[G0W0 from r2SCAN] LaAgTi2O6 [R32]: theoretical excess of the least direct gap over the band gap by G0W0, before the exciton = 0.15 eV
[G0W0 from r2SCAN] Rb2WO3(TeO3) [P213]: theoretical excess of the least direct gap over the band gap by G0W0, before the exciton = 0.09 eV
[G0W0 from r2SCAN] SbAsO₄ [P2₁/m]: theoretical excess of the least direct gap over the band gap by G0W0, before the exciton = 0.22 eV
[G0W0 from r2SCAN] (Se₂S₂)(SO₃F)₂ [P1̄]: theoretical excess of the least direct gap over the band gap by G0W0, before the exciton = 0.07 eV
[G0W0 from r2SCAN] PdRe2O8 [C2/c]: theoretical excess of the least direct gap over the band gap by G0W0, before the exciton = 0.00 eV
[G0W0 from r2SCAN] (NF3)(CF4) [Cm]: theoretical excess of the least direct gap over the band gap by G0W0, before the exciton = 0.00 eV
[G0W0 from r2SCAN] Si₃O₆At [C2/m]: theoretical excess of the least direct gap over the band gap by G0W0, before the exciton = 0.04 eV
[G0W0 from r2SCAN] indium protactinium nitride (InPa₃N₆) [Cmc2₁]: theoretical excess of the least direct gap over the band gap by G0W0, before the exciton = 0.12 eV
[G0W0 from r2SCAN] scandium niobium oxide (ScNbO₄) [I4₁md]: theoretical excess of the least direct gap over the band gap by G0W0, before the exciton = 0.18 eV
[G0W0 from r2SCAN] Lu2ZnS4 [Fd-3m]: theoretical excess of the least direct gap over the band gap by G0W0, before the exciton = 0.00 eV
[G0W0 from r2SCAN] zirconium molybdenum oxide (ZrMo₂O₈) [C2/m]: theoretical excess of the least direct gap over the band gap by G0W0, before the exciton = 0.17 eV
[G0W0 from r2SCAN] HgSi₂O₅ [P1̄]: theoretical excess of the least direct gap over the band gap by G0W0, before the exciton = 0.05 eV
[G0W0 from r2SCAN] zinc technetium oxide (ZnTc₂O₈) [P3̄]: theoretical excess of the least direct gap over the band gap by G0W0, before the exciton = 0.09 eV
[G0W0 from r2SCAN] LiBO₂ [Cmc2₁]: theoretical excess of the least direct gap over the band gap by G0W0, before the exciton = 0.00 eV
[G0W0 from r2SCAN] Tl₂ZrTa₂WO₁₁ [P1̄]: theoretical excess of the least direct gap over the band gap by G0W0, before the exciton = 0.09 eV
[G0W0 from r2SCAN] ZnAlAsTe [Pmn2₁]: theoretical excess of the least direct gap over the band gap by G0W0, before the exciton = 0.00 eV